First-principles data

Compound & Space group & Case & Functional & Remark & Result \\
\hline
Ba$_2$PbTiO$_6$ & Fm$\bar{3}$m, no. 225 & - & PBEsol & - & softest optical mode frequency at q = 0 (negative if unstable) 45.83 1/cm; direction-averaged optical dielectric constant 6.140; mean long-wavelength refractive index 2.478; birefringence (n$_e$ − n$_o$) 0.000 \\
wurtzite aluminum antimonide & P6$_3$mc, no. 186 & uniaxial strain ε = -1.5% along [0001] & r²SCAN & - & softest optical mode frequency at q = 0 (negative if unstable) 48.23 1/cm \\
PdHf$_2$ & Fm$\bar{3}$m, no. 225 & in the PdAl$_2$ lattice & PBE & - & softest optical mode frequency at q = 0 (negative if unstable) 188.5 1/cm \\
Cu$_4$InBi & F$\bar{4}$3m, no. 216 & - & PET-OMat-S (machine-learned potential) & - & softest optical mode frequency at q = 0 (negative if unstable) 67.34 1/cm \\
CdZnTe2 & P3m1 & at 1.5 GPa & bond-order (force field) & - & softest optical mode frequency at q = 0 (negative if unstable) 62.08 1/cm \\
SnSi$_2$C$_3$ & P3m1, no. 156 & -1% equibiaxial strain in (0001) & PET-OMAD-S (machine-learned potential) & - & softest optical mode frequency at q = 0 (negative if unstable) 129.0 1/cm \\
AlTaO4 & Pc & on the lattice of ScTaO4 & LDA & - & softest optical mode frequency at q = 0 (negative if unstable) 125.6 1/cm \\
MgAl & P4/mmm, no. 123 & - & PBEsol & - & softest optical mode frequency at q = 0 (negative if unstable) 204.3 1/cm \\
BaAl$_2$SnO$_6$ & R3, no. 146 & - & MACE-MPA-0 (machine-learned potential) & - & softest optical mode frequency at q = 0 (negative if unstable) 136.8 1/cm \\
ScNb$_3$Al$_{12}$ & P4mm, no. 99 & - & MACE-MPA-0 (machine-learned potential) & - & softest optical mode frequency at q = 0 (negative if unstable) 80.35 1/cm \\
ReMn2Sn & Fm-3m & - & LDA & doubtful & softest optical mode frequency at q = 0 (negative if unstable) 91.06 1/cm \\
Zr$_2$MoN$_3$ & P$\bar{3}$m1, no. 164 & - & PET-MAD-S 1.6 (machine-learned potential) & - & softest optical mode frequency at q = 0 (negative if unstable) 126.1 1/cm \\
wurtzite SiGe & - & - & PBEsol & - & softest optical mode frequency at q = 0 (negative if unstable) 66.97 1/cm \\
ScGaN$_2$ & R$\bar{3}$m, no. 166 & in the ScInN$_2$ lattice & PBE & - & softest optical mode frequency at q = 0 (negative if unstable) -245.5 1/cm \\
Li$_2$CoCl$_4$ & Cmmm, no. 65 & uniaxial strain ε = +1.6% along [100] & PBE & - & softest optical mode frequency at q = 0 (negative if unstable) 96.29 1/cm \\
Zr$_4$CoIr$_3$Sb$_4$ & P$\bar{4}$3m, no. 215 & - & MACE-MPA-0 (machine-learned potential) & - & softest optical mode frequency at q = 0 (negative if unstable) 100.5 1/cm \\